When tetragonal PtNi4 (space group I4/m) (biaxial ε_∥ = +2.4%, (001) plane) is calculated with WC, the computed E_gap is 0.00 eV.
When Al6Se5S (space group P3m1) is calculated with EV93, the computed E_gap is 1.71 eV.
We ran DFT (PBEsol) on HfNbCoSi2 (space group C2/m) (+3% biaxial strain in the (010) plane, other dimensions held) and found that its computed E_gap is 0.00 eV.
When cubic double perovskite ScPb2TaO6 is calculated with DD-PBE0, the computed E_gap is 3.88 eV.
We ran HSE06 hybrid DFT on trigonal NaCuBrI (space group P3m1) and found that its computed E_gap is 2.85 eV.
We ran M06-HF on orthorhombic In5GaP4Sb2 (space group Pmm2) and found that its computed E_gap is 5.05 eV.
When TaSe5 (space group Cmcm) (at 1.5 GPa) is calculated with HSE06+D3(BJ), the computed E_gap is 0.00 eV.
When ScAlN2 (space group R-3m) is calculated with HSE06 hybrid DFT, the computed E_gap is 1.89 eV.
When orthorhombic ZrNiSi3 (space group Cmmm) (pressurized to 12 GPa) is calculated with HSE06 hybrid DFT, the computed E_gap is 0.00 eV.
We ran DSH on orthorhombic Sb2TeO6 (space group Aea2) and found that its computed E_gap is 2.06 eV.
We ran HSE06 hybrid DFT on KBaHgSb (space group P-43m) and found that its computed E_gap is 1.26 eV.
When rhombohedral K2MnGeF6 (space group R-3) (parallel magnetic moments) is calculated with DFT (PBEsol), the computed E_gap is 1.90 eV.
When α-tetrafluoromethane (biaxial ε_∥ = +1.5%, (001) plane) is calculated with GW (G0W0@r2SCAN), the computed E_gap is 14.60 eV.
We ran r2SCAN+D3(BJ) on triclinic C30H36Br2N2O4 (space group P-1) (pressurized to 0.5 GPa) and found that its computed E_gap is 1.90 eV.
We ran DFT-LDA on monoclinic Nb2MoWSe8 (space group Pm) (biaxial ε_∥ = +1%, (001) plane) and found that its computed E_gap is 0.00 eV.
We ran DFT (PBEsol) on orthorhombic Hf7AlC2N2 (space group Pmm2) (pressurized to 12 GPa) and found that its computed E_gap is 0.00 eV.
When orthorhombic Pd4Ag5 (space group Immm) is calculated with HSEsol, the computed E_gap is 0.00 eV.
When orthorhombic C8O4Te2 (space group Pnnm) (biaxial ε_∥ = +1%, (001) plane) is calculated with vdW-DF-cx, the computed E_gap is 0.88 eV.
When monoclinic HfAl2F8 (space group C2/m) (biaxial ε_∥ = +1%, (010) plane) is calculated with DD-PBE0, the computed E_gap is 5.81 eV.
When trigonal Zr3S2Se2Te2 (space group P-3m1) (ordered P-3m1 structure with 17% unlike-atom pairs) is calculated with DFT-LDA, the computed E_gap is 0.00 eV.
When rhombohedral Ga4Al2PSb5 (space group R3) (-4.5% (10-10) biaxial strain, out-of-plane dimension fixed) is calculated with r2SCANh, the computed E_gap is 0.79 eV.
When triclinic Ca2AlCrF10 (space group P-1) is calculated with SCAN0, the computed E_gap is 7.29 eV.
We ran DFT-LDA on trigonal SnHfReS6 (space group P3m1) and found that its computed E_gap is 0.00 eV.
We ran HSE06 hybrid DFT on Sc5GaTe4 (space group I4/m) and found that its computed E_gap is 0.00 eV.
When tetragonal La2Ni4InSi3 (space group P-4m2) (ε = -4.5% along [100], all other strain components zero) is calculated with DFT (PBEsol), the computed E_gap is 0.00 eV.
We ran DFT (PBEsol) on rhombohedral TiCo2Al2 (space group R3m) (-1% uniaxial strain parallel to [0001]) and found that its computed E_gap is 0.00 eV.
We ran HSE06+D3 on trigonal Zr2Sn2S7Se (space group P3m1) and found that its computed E_gap is 1.48 eV.
We ran MVS on tetragonal germanium diselenide (GeSe2) (space group I-42d) (biaxial ε_∥ = -1%, (110) plane) and found that its computed E_gap is 2.54 eV. As measured, unstrained GeSe2 (amorphous) has an optical gap of 2.1 eV (298 K).
When trigonal LaMnSbO6 (space group P312) (biaxial ε_∥ = -1%, (0001) plane) is calculated with HISS, the computed E_gap is 4.96 eV.
We ran DFT (PBEsol) on rhombohedral Zr3TiS8 (space group R-3m) and found that its computed E_gap is 0.50 eV.
We ran PBEsol+SOC on orthorhombic CoAl2SO8 (space group Cmmm) and found that its computed E_gap is 0.00 eV.
When orthorhombic Nb3WMo3 (space group Fmm2) (-2.25% uniaxial strain parallel to [010]) is calculated with EV93, the computed E_gap is 0.00 eV.